DFT results

crystal	symmetry	system	theory	remark	top zone-centre optical mode [cm⁻¹]
Tl₄As₃Bi	#215	-	PET-OMAD-S (machine-learned potential)	without LO-TO splitting	170
KHBr₂	#166	-3.6% uniaxial strain along [1-100], other dimensions held	vdW-DF-cx	without LO-TO splitting	1114
V₂Sn	#139	-2% biaxial strain in the (100) plane	GAM	without LO-TO splitting	307
In₅NP₄	#82	-	r²SCAN	without LO-TO splitting	484
TaNiGe	#187	-	PBEsol	without LO-TO splitting	303
Rh₂CuSi₂	#127	-	SevenNet-0 (machine-learned potential)	without LO-TO splitting	394
Al4PN2Sb	Pm	-	SevenNet-0 (machine-learned potential)	without LO-TO splitting	543
KP3	I4/mcm	on the lattice of RbP3	r2SCAN+D3(BJ)-ATM	without LO-TO splitting	816
ordered In₀.₂₅Ga₀.₇₅P₀.₂₅Sb₀.₇₅	#156	on the lattice of InGa3PAs3	PBEsol	without LO-TO splitting	370
VRhSb	#216	at 5 GPa	r²SCAN	without LO-TO splitting	229
Ba2Sr2Ti2Te7Se	P1	at 6 GPa	PBEsol	without LO-TO splitting	364
Rb₂NaRhI₄Br₂	#12	at 2 GPa	r²SCAN	without LO-TO splitting	266
Ta₂VC	#194	on the lattice of Ta2AlC	SevenNet-0 (machine-learned potential)	without LO-TO splitting	612
Y₃Co₂Ga	#123	-	HSE06	without LO-TO splitting	184
CaMgZn2Al	I-4m2	-0.75% biaxial strain in the (001) plane	SOGGA	without LO-TO splitting	287
SrAuCuSi2	I-4m2	-1.6% uniaxial strain along [001]	PBEsol	without LO-TO splitting	389